DFT results

defect chalcopyrite zinc gallium selenide
functional: r2SCAN+rVV10
formation energy: -0.76 eV per atom

LiPbF3 [P4mm]
functional: r²SCAN
formation energy: -2.79 eV per atom

Au$_{2}$ZrGa [Fm$\bar{3}$m]
functional: r²SCAN
formation energy: -0.46 eV per atom

TlBiCl$_{6}$ [R3]
functional: optB86b-vdW
formation energy: -1.00 eV per atom

RhAgZn$_{2}$ [P4/mmm]
functional: r²SCAN
formation energy: -0.28 eV per atom

matlockite (PbClF) [P4/nmm]
functional: r2SCAN+rVV10
formation energy: -2.09 eV per atom
observed: formation enthalpy -534.7 kJ/mol (298 K)

Ag$_{2}$RhO$_{2}$ [P$\bar{3}$m1]
functional: r²SCAN
formation energy: -0.57 eV per atom

LaZrSb [P4/nmm]
functional: PBE
formation energy: -0.83 eV per atom